Computed values

Compound & Symmetry & System & Theory & Remark & Result \\
\hline
(110) face of bare tantalum & - & ordered monolayer of the thiol C7H8S (R-SH → RS* + ½ H2, R = benzyl), Γ = 3.72 molecules nm⁻², 2/cell & r²SCAN+rVV10 on rev-vdW-DF2 geometries & this kind of calculation missed its lab check; such changes were mostly too negative; a ring has leant over, and binds through its carbons & Φ_coated − Φ_uncoated -2.06 eV \\
In-Ga-Zn oxide (amorphous, 3:1:1 metal atomic ratio) & - & O atom (bonded to 1 In and 2 Ga; 3.95 Å from the defect) at an O vacancy holding two H (charge +2; as one H on metal and a hydroxyl; the missing O was bonded to 1 In and 2 Ga; nearest metals Ga at 1.9 Å, Ga at 2.2 Å, In at 2.8 Å, In at 3.4 Å and In at 3.5 Å) & HSE06 on r²SCAN geometries & such values missed their lab check; a learned potential made the glass & C_Q(¹⁷O) 4.08 MHz \\
unpassivated (10-10) face of wurtzite ZnO & - & ordered monolayer of the thiol C6HF5S (R-SH → RS* + H*, R = pentafluorophenyl, H* on a surface anion), Γ = 2.39 molecules nm⁻², 2/cell & optB88-vdW on rev-vdW-DF2 geometries & this kind of calculation missed its lab check; such changes were mostly too negative & surface-dipole contribution to the work function change on coating (vacuum-level step, no band bending) 0.26 eV \\
C & Fd-3m & sodium interstitial at the 30° Shockley partial, Burgers vector 1/6⟨112⟩, line along ⟨110⟩, glide plane (111), core structure: glide set, with its core atoms paired along the line, one defect per 10.1 Å of line & HSE06 on r²SCAN geometries & the same calculation in r2SCAN missed its lab check in Si & dislocation binding energy for a Fermi level 0.07 eV above the valence band maximum, positive if attractive 9.17 eV; dislocation binding energy for a Fermi level 5.13 eV above the valence band maximum, positive if attractive 9.82 eV \\